{"compound": "bare amorphous InGaZnO4 substrate", "system": "C atom (in C5H5; bonded to H and 2 C, and to In of the surface) of reacted MgCp2 (split into C5H5Mg (on O and Zn) and C5H5 (on In)), coverage 0.86 × 10¹⁴ cm⁻²", "method": "r2SCAN ΔSCF on r2SCAN+rVV10 geometries", "remark": "not checked against measurements; one small patch, and a learned potential made the glass; other products may be lower", "C 1s XPS chemical shift vs. C bonded to H, 2 C and Mg in gaseous Cp2Mg [eV]": -0.19, "initial-state part of the C 1s shift (relative to C bonded to H, 2 C and Mg in gaseous MgCp2) [eV]": 1.22, "final-state (screening) part of the C 1s shift (relative to C bonded to H, 2 C and Mg in gaseous MgCp2) [eV]": -1.41}
{"compound": "wolfram", "space_group": "Im-3m", "system": "chlorine in an interstitial position", "method": "DFT-PBEsol", "remark": "not checked against measurements; may not be converged with the cell's size", "formation energy relative to the most stable Cl site [eV]": 3.82}
{"compound": "elementary step SiFI* → SiF* + I* on the Si-terminated (011) surface of PtSi (axes b < a < c)", "method": "optB88-vdW//rev-vdW-DF2", "remark": "not checked against measurements", "energy of reaction with all species adsorbed separately [eV]": -0.40}
{"compound": "amorphous In-Ga-Zn-O (In:Ga:Zn = 4:2:3)", "system": "In atom (with a share of the trapped electrons; neighbours O at 2.13, 2.15, 2.16 and 2.37 Å; nearest metal Zn at 2.78 Å; 2.76 Å from the defect) at an O vacancy holding one H (charge -1; as H on metal; the missing O was bonded to 2 In and 2 Zn; nearest metals In at 2.1 Å, Zn at 2.2 Å, Zn at 2.3 Å, In at 2.4 Å and In at 2.8 Å)", "method": "DFT-r2SCAN", "remark": "a learned potential made the glass; it may ionize in a larger cell; metals trap two of the electrons, and in HSE06 such forms are almost never as stable as charge +1", "number of s electrons gained within the atom's sphere on introducing the defect": 0.08}
{"compound": "V5P3", "space_group": "P63/mcm", "method": "RPBE//rev-vdW-DF2", "remark": "not checked against measurements", "formation enthalpy (from solid V and black phosphorus) [eV per atom]": -0.78}
{"compound": "gaseous Fe(OH)(Me-amd)⁺", "system": "sextet, cation of: (N,N'-dimethylacetamidinato)(hydroxo)iron", "method": "PBE0-D3(BJ)//ωB97X-D3(BJ)", "remark": "the quartet is spin-contaminated, so the true gap may differ much", "electronic energy gap (quartet minus sextet) [eV]": 0.45}
{"compound": "clean monoclinic HfO2(-111)", "system": "ordered monolayer of the amine C4H11N (R-NH2 → RNH2*, R = butyl), surface density 4.58 molecules per nm², 2 in each cell", "method": "BEEF-vdW on rev-vdW-DF2 geometries", "remark": "this kind of calculation missed its lab check; such changes were mostly too negative", "ΔΦ (vacuum level shift, no band bending) [eV]": -2.63}
{"compound": "Si3N4", "space_group": "P63/m", "system": "β-Si3N4-type structure, in tension along [2-1-10], other stresses relaxed", "method": "DFT-r2SCAN", "effective elastic modulus of the slowest sound wave at tensile strain ε = 20% [GPa]": 55.9}
{"compound": "bare copper(111)", "system": "tetrakis(dimethylamido)hafnium adsorbed on a full inhibitor layer of 1,3-dimethylimidazol-2-ylidene (bound by IMe → C5H7N2* + ½ H2; 3.4 per nm²), less one molecule per cell,, lateral cell area 1.48 nm², under 10 Pa of gas", "method": "transition-state theory on rev-vdW-DF2//r2SCAN+rVV10", "remark": "not checked against measurements; with estimated vibrations", "base-10 logarithm of the equilibrium fractional coverage of the intact adsorbate at 250 °C, without reactions": -8.0}
{"compound": "wurtzite AlN with Lu on 8.33% of the cation sites", "system": "(0001) film at -1% biaxial strain, one quasi-random Al44Lu4N48 cell, single domain", "method": "DFT-r2SCAN", "remark": "not checked against measurements", "e33 [C m⁻²]": 1.44, "e31 [C m⁻²]": -0.67, "e15 [C m⁻²]": -0.37, "effective thin-film piezoelectric coefficient e31,f [C m⁻²]": -1.15}
{"compound": "AlCl3 on an amorphous SiO2 surface with an Si-CH3 density of 4.1 nm⁻²", "system": "molecular adsorption, coverage 0.69 nm⁻²", "method": "RPA+rSE@PBEsol//r2SCAN+rVV10", "remark": "not checked against measurements; one small patch, and a learned potential made the glass; counts from the monomer, though the vapour can be largely dimers", "adsorption energy E_ads (negative = exothermic) [eV]": -1.25}
{"compound": "Hf–O bond cleavage in Hf(OH)3-OHf(OH)3 (a cluster model of HfO2) by F⁻ in aqueous solution", "system": "extra explicit waters: 3, etchant: 1 M, path: new group binds to the metal first", "method": "ωB97M-V/C-PCM//B3LYP-D4", "remark": "this method missed its lab check; the change with temperature is unreliable; the metal has fewer neighbors than in many solids, so may react far more easily than its film; the metal may hold too few waters; ωB97M-V's barriers on metals are below measured ones; forms with a further bridge, which can be much lower, were left out", "log10 k (Eyring, per bond, k in s⁻¹, 80 °C, 1 M etchant)": 2.2}
{"compound": "orthorhombic SiP", "space_group": "Cmc21", "method": "r2SCAN+rVV10//rev-vdW-DF2", "remark": "not checked against measurements", "harmonic formation enthalpy at 298 K relative to solid Si and black P [eV per atom]": -0.172}
{"compound": "dissociation of adsorbed SiClF2 into adsorbed SiClF and adsorbed F on the Ru/Si-terminated (110) surface of CsCl-type RuSi", "method": "harmonic transition-state theory on RPBE//rev-vdW-DF2", "log10 of the rate constant of the forward reaction in s⁻¹ at 200 °C": -0.2, "log10 of the rate constant of the forward reaction in s⁻¹ at 300 °C": 2.0, "log10 of the rate constant of the forward reaction in s⁻¹ at 400 °C": 3.6, "log10 of the backward rate constant in site⁻¹ s⁻¹ at 300 °C and unit coverages": 7.2}
{"compound": "a-MoO3 with 4.1 OH/nm² (Mo native oxide model)", "system": "tricarbonyl(trimethylenemethane)ruthenium adsorbed on a full inhibitor layer of 3-hexyne (bound by hexyne + H* → C6H11*; 2.7 per nm²), slab cell with a surface area of 1.46 nm²", "method": "rev-vdW-DF2//r2SCAN+rVV10", "remark": "not checked against measurements; one patch of a glass that a learned potential made", "adsorption energy for molecular (undissociated) adsorption, negative if favorable [eV]": -0.47}
{"compound": "α-aluminium oxide", "system": "ruthenium in an interstitial position, N↑ − N↓ equivalent to 2 μB at q = 0 and 1 μB at q = -1", "method": "DFT-HSE06", "remark": "the spin is unsure; a lower electronic state was found; one charge is never the lowest (negative U); such energies were too low in their lab check", "vertical photoionisation energy for electron release from charge state -1 [eV]": 3.83, "vertical emission energy for radiative hole capture at charge state -1 [eV]": 4.28}
{"compound": "gas-phase dissociation SiCl2(PMe3) → SiCl2 + PMe3", "method": "ωB97M-V//ωB97X-D3(BJ)", "remark": "not checked against measurements", "bond dissociation energy (BDE) at 0 K [eV]": 1.03}
{"compound": "Si vacancy near the SiO2/4H-SiC(0001) and (000-1) interfaces", "system": "4H-SiC(000-1)/SiO2, C face, interface 2, 3.8 Å inside the SiC, site coordination 4 C", "method": "HISS", "remark": "one site in one model; one charge is only metastable; the same calculation in HSE06 missed its lab check", "ε(-3/-4) − E_VBM, 4H-SiC [eV]": 3.94}
{"compound": "amorphous ternary oxide containing indium and zinc in a mole ratio of 1 to 2", "system": "Zn atom (bonded to 4 O at 1.94 to 2.07 Å), non-defective cell, melt-quench realization 2", "method": "LAK on r2SCAN geometries", "remark": "such values missed their lab check; a learned potential made the glass", "⁶⁷Zn NMR quadrupolar coupling parameter C_Q [MHz]": -19.6}
{"compound": "an isolated pair of neutral Mo and Bi atoms", "system": "lowest electronic state found", "method": "scalar-relativistic r2SCAN", "highest occupied orbital eigenvalue εH at 0.9 Å [eV]": -4.13, "highest occupied orbital eigenvalue εH at 1 Å [eV]": -4.19, "highest occupied orbital eigenvalue εH at 1.1 Å [eV]": -4.17, "highest occupied orbital eigenvalue εH at 1.2 Å [eV]": -4.11, "highest occupied orbital eigenvalue εH at 1.3 Å [eV]": -4.08, "highest occupied orbital eigenvalue εH at 1.4 Å [eV]": -3.55}
{"compound": "bcc tantalum metal", "system": "interstitial hydrogen (H_i) diffusion, path: the lowest for long-range travel", "method": "RPBE", "remark": "the same calculation in PBEsol missed its lab check", "volume of migration, defined as +∂Em/∂p [Å^3]": 0.1, "strain derivative of the migration barrier for biaxial strain in the (110) plane (tensile positive), minimum over orientations [meV/%]": -33, "biaxial strain sensitivity of the activation energy for migration, (110) plane, tension positive, signed maximum over orientations [meV/%]": 5, "lowest (signed) strain coefficient of the migration energy among orientations, under uniaxial tension along [100] [meV/%]": -17, "highest change in migration barrier per unit tensile strain over all orientations, uniaxial stress along [100] [meV/%]": 8}
{"compound": "H-covered Si(001)-2×1", "system": "reaction Ge2H6(g) + H* → GeH3* + GeH4(g) (exchange with a surface group; the molecule's Ge atom gives one of its own H atoms to the leaving group, and takes the surface's) at a surface Ge atom next to Si, lateral cell area of 2.36 nm²", "method": "transition-state theory on r2SCAN+rVV10", "remark": "not checked against measurements", "log10 of the reaction rate per free site in s⁻¹ from the gas at 1 Torr and 400 °C": -6.6, "log10 of the reaction rate per free site in s⁻¹ from the gas at 1 Torr and 600 °C": -4.3, "log10 of the reaction rate per free site in s⁻¹ from the gas at 1 Torr and 800 °C": -2.8, "log10 of the reaction rate per free site in s⁻¹ from the gas at 1 Torr and 1000 °C": -1.7, "log10 of the rate constant in s⁻¹ from the adsorbed state at 400 °C": 2.1, "log10 of the rate constant in s⁻¹ from the adsorbed state at 600 °C": 4.8}
{"compound": "the gas-phase dissociation PtBr(CO) → Pt(CO) + Br", "method": "B2GP-PLYP-D3(BJ)//ωB97X-D3(BJ)", "remark": "not checked against measurements", "bond dissociation energy (BDE) at 0 K [eV]": 2.51}
{"compound": "clean (0001) surface of ruthenium", "system": "N atom (bonded to C and N, and to Ru of the surface) of intact adsorbed 1,2,4-triazole, coverage 0.99 × 10¹⁴ cm⁻²", "method": "r2SCAN on r2SCAN+rVV10 geometries", "net Bader charge of the nitrogen atom in the ground state [e]": -0.76, "N Bader charge (core-hole state, incl. hole charge) [e]": -0.81, "adsorbate Bader electron gain in the core-hole state (overstates charge transfer)": 0.82}
{"compound": "electron-induced heterolytic cleavage PH2I → PH2⁺ + I⁻ in the gas phase", "method": "r2SCAN-D4//ωB97X-D3(BJ)", "remark": "not checked against measurements", "thermochemical threshold at 0 K [eV]": 9.24}
{"compound": "fluorine-terminated bixbyite-type Y2O3(111) with a F surface density of 3.1 nm⁻²", "system": "reaction Y(CH3)* + F* + Al(CH3)3(g) → Y(CH3)2* + AlF(CH3)2(g) at a top Y atom (originally bonded to 3 O and 3 F), A = 1.94 nm² per surface cell", "method": "RPBE//r2SCAN+rVV10", "remark": "not checked against measurements; a state may be metastable", "ligand uptake energy (negative = exothermic) [eV]": 1.07}
{"compound": "decomposition of adsorbed CNH to adsorbed NH and adsorbed atomic carbon on Hf/N-terminated HfN(100)", "method": "rev-vdW-DF2", "remark": "the program warned about an electronic state; the barrier may be too low, as DFT didn't follow the whole path", "stretched C-N bond length in the TS geometry (bond breaking) [Å]": 2.26, "transition-state imaginary-mode wavenumber with immobile slab atoms, sign dropped [cm-1]": 109, "net Bader charge of the adsorbate at the transition state [e]": -1.47, "zero-point energy contribution to the forward activation barrier [eV]": -0.05}
{"compound": "wurtzite ZnO with 8.33% Sr on the cation sublattice", "system": "cell and ions relaxed to zero stress, single Zn44Sr4O48 SQS cell", "method": "DFT-HSE06", "remark": "not checked against measurements", "piezoelectric coupling coefficient kt^2 [%]": 8.6}
{"compound": "NaHg", "space_group": "Cmcm", "system": "r2SCAN structure, axes c < a < b", "method": "r2SCAN + spin-orbit coupling", "specific Sharvin conductance, (001) plane [×10¹⁵ S/m²]": 0.385, "specific Sharvin conductance, (100) plane [×10¹⁵ S/m²]": 0.394, "specific Sharvin conductance, (010) plane [×10¹⁵ S/m²]": 0.229, "specific Sharvin conductance, (110) plane [×10¹⁵ S/m²]": 0.372, "specific Sharvin conductance, (101) plane [×10¹⁵ S/m²]": 0.422, "specific Sharvin conductance, (011) plane [×10¹⁵ S/m²]": 0.365}
{"compound": "sixfold-coordinated site on the α-AlF3 (01-12) surface", "system": "ligand transfer F* + GeCl4 → Cl* + GeFCl3, which hands Cl to a top Al atom (originally bonded to 6 F), A = 1.92 nm² per surface cell", "method": "r2SCAN+rVV10", "remark": "this method missed its lab check on barriers; a lower path may exist; the barrier may be largely the molecule's release from another site; the saddle may be that of another motion", "activation energy Ea, referenced to the adsorbed state [eV]": 0.98, "transition state energy with respect to the separated reactants [eV]": 0.25, "transition-state energy relative to the adsorbed products [eV]": 1.21, "overall activation barrier including product desorption (maximum energy increase from any state to a subsequent one) [eV]": 1.38}
{"compound": "W(CO)6 adsorbed on fluorinated monoclinic ZrO2(-111), with 18.0 F per nm²", "system": "coverage 0.75 per nm², intact", "method": "r2SCAN+rVV10", "remark": "not checked against measurements; the surface is metastable, as it has a lower form; a bond of the surface opens", "adsorption energy E_ads (negative = exothermic) [eV]": -0.69}
{"compound": "bare Mo(110)", "system": "surface Mo atom (bonded to 10 Mo; level with the surface's top heavy atom; one of 16 alike)", "method": "r2SCAN ΔSCF on r2SCAN+rVV10 geometries", "Mo 3d5/2 binding energy (referenced to the Fermi level, calibrated to one measured line) [eV]": 227.71, "XPS chemical shift of Mo 3d5/2 from the substrate component [eV]": -0.19, "initial-state Mo 3d5/2 chemical shift referenced to the substrate signal [eV]": -0.05, "relaxation contribution to the Mo 3d5/2 chemical shift with respect to the substrate peak [eV]": -0.14}